DFT results

HSE06+D3 run on BrI (Cmcm), -1% biaxial strain in the (001) plane finished: distance from Br to its farthest first-shell neighbor = 2.713 Å, lattice strain Δd/d0 of the (001) planes = 0.708 %
r2SCAN run on CsUO3Br (P21/m), +1% uniaxial strain along [010] finished: distance from Br to its farthest first-shell neighbor = 3.139 Å, average transverse strain = -0.263 %
r2SCAN run on Rb2MnBr4 (Fmmm), -1% uniaxial strain along [001] finished: distance from Br to its farthest first-shell neighbor = 2.673 Å, average transverse strain = 0.282 %
HSE06+D3 run on C6Br4O6Ru2 (C2/m), at 2 GPa finished: distance from Br to its farthest first-shell neighbor = 2.556 Å, dilatation ΔV/V = -12.08 %
HSE06+D3 run on C16H11BrO (P21/c), at 3 GPa finished: distance from Br to its farthest first-shell neighbor = 1.913 Å, dilatation ΔV/V = -15.05 %
HSE06+D3 run on C3H3BrN2O3 (P21/m), at 4 GPa finished: distance from Br to its farthest first-shell neighbor = 1.822 Å, dilatation ΔV/V = -18.38 %
r2SCAN+D3(BJ) run on C10H8Br2Fe (P21), at 4 GPa finished: distance from Br to its farthest first-shell neighbor = 1.868 Å, dilatation ΔV/V = -16.73 %
HSE06 run on LiSb3O4Br2 (Amm2), +2% biaxial strain in the (100) plane finished: distance from Br to its farthest first-shell neighbor = 4.517 Å, lattice strain Δd/d0 of the (100) planes = -0.306 %
r2SCAN+D3(BJ) run on C18H18Br2N2O2 (P-1), at 2 GPa finished: distance from Br to its farthest first-shell neighbor = 1.896 Å, dilatation ΔV/V = -10.49 %
r2SCAN+D3(BJ) run on AuSe2Br6 (P-1) (remark: doubtful) finished: distance from Br to its farthest first-shell neighbor = 2.540 Å
r2SCAN+D3(BJ) run on C8H6BrN3O2 (P-1), -2.4% biaxial strain in the (001) plane finished: distance from Br to its farthest first-shell neighbor = 1.894 Å, lattice strain Δd/d0 of the (001) planes = 1.506 %
rVV10 run on C5H5BrNO4Re (P-1) finished: distance from Br to its farthest first-shell neighbor = 1.905 Å
r2SCAN+D3(BJ) run on AgSb2Br12 (P-1), +2.4% biaxial strain in the (001) plane finished: distance from Br to its farthest first-shell neighbor = 2.771 Å, lattice strain Δd/d0 of the (001) planes = -2.249 %
HSE06 run on Na2ZnBr4 (Cmmm) finished: distance from Br to its farthest first-shell neighbor = 2.951 Å
HSE06+D3 run on C7BrF4N (Pna21), at 3 GPa finished: distance from Br to its farthest first-shell neighbor = 1.845 Å, dilatation ΔV/V = -15.76 %
r2SCAN+rVV10 run on GaBr2 (C2/m) finished: distance from Br to its farthest first-shell neighbor = 2.481 Å
HSE06+D3 run on SnIBr2 (C2/m), -3% biaxial strain in the (001) plane finished: distance from Br to its farthest first-shell neighbor = 2.467 Å
HSE06+D3 run on ordered TiI2.5Br0.5 (Amm2), +1% biaxial strain in the (001) plane finished: distance from Br to its farthest first-shell neighbor = 2.516 Å, lattice strain Δd/d0 of the (001) planes = -0.510 %
r2SCAN+D3(BJ) run on WCl3Br (C2/m), at 0.5 GPa finished: distance from Br to its farthest first-shell neighbor = 2.652 Å, dilatation ΔV/V = -2.524 %
HSE06+D3 run on C7H7BrN2S (P-1), at 2 GPa finished: distance from Br to its farthest first-shell neighbor = 1.881 Å, dilatation ΔV/V = -11.96 %